Calculated properties

| Crystal | Space group | System | Functional | Result |
|---|---|---|---|---|
| C$_4$MoSi$_2$W | P3m1, trigonal | uniaxial [0001] strain of -1% | PBEsol | frequency of the lowest Γ-point optical mode (negative values denote imaginary frequencies) 75.72 cm⁻¹ |
| ordered AlP$_{0.5}$As$_{0.5}$ | R-3m, rhombohedral | +2.4% (0001) biaxial strain, out-of-plane dimension fixed | PET-OMat-S (machine-learned potential) | frequency of the lowest Γ-point optical mode (negative values denote imaginary frequencies) 46.39 cm⁻¹ |
| Cd$_3$SSe$_3$Sn | R3m, rhombohedral | at 0.5 GPa | PBEsol | frequency of the lowest Γ-point optical mode (negative values denote imaginary frequencies) 51.07 cm⁻¹ |
| La$_4$O | Pm-3m, cubic | - | PET-OMat-S (machine-learned potential) | frequency of the lowest Γ-point optical mode (negative values denote imaginary frequencies) 72.68 cm⁻¹ |
| Ga$_2$GeN$_4$Zn | Pmm2, orthorhombic | - | PBEsol | frequency of the lowest Γ-point optical mode (negative values denote imaginary frequencies) 129.4 cm⁻¹; average lattice thermal conductivity at 300 K 62.71 W/mK; average lattice thermal conductivity of the isotopically pure crystal at 300 K 68.35 W/mK |
| Ni3Sn | I4/mmm | -3% biaxial strain in the (110) plane, other dimensions held | r2SCAN | frequency of the lowest Γ-point optical mode (negative values denote imaginary frequencies) 182.9 cm⁻¹ |
| Hf$_2$Se$_8$SnZr | P3m1, trigonal | +2.4% shear deformation between [11-20] and [0001] | rVV10 | frequency of the lowest Γ-point optical mode (negative values denote imaginary frequencies) 13.44 cm⁻¹ |
| La10MgCd | I4/mmm | - | r2SCAN | frequency of the lowest Γ-point optical mode (negative values denote imaginary frequencies) 37.25 cm⁻¹ |
| Cu$_2$In | C2/c, monoclinic | +2.4% (010) biaxial strain, out-of-plane dimension fixed | r2SCAN | frequency of the lowest Γ-point optical mode (negative values denote imaginary frequencies) 34.91 cm⁻¹ |
| ordered InP$_{0.25}$Sb$_{0.75}$ | Amm2, orthorhombic | - | PBEsol | frequency of the lowest Γ-point optical mode (negative values denote imaginary frequencies) 27.50 cm⁻¹; average lattice thermal conductivity at 300 K 7.438 W/mK; average lattice thermal conductivity of the isotopically pure crystal at 300 K 7.463 W/mK |
| BaCdSe$_4$Ti | P4/nbm, tetragonal | - | PBEsol | frequency of the lowest Γ-point optical mode (negative values denote imaginary frequencies) 25.77 cm⁻¹; mean electronic dielectric constant ε$_∞$ 6.226; directionally averaged long-wavelength refractive index 2.495; birefringence (n$_e$ − n$_o$) 0.051 |
| Ge$_2$NbSb$_2$Zr | P4mm, tetragonal | - | PET-MAD-S 1.6 (machine-learned potential) | frequency of the lowest Γ-point optical mode (negative values denote imaginary frequencies) 103.1 cm⁻¹ |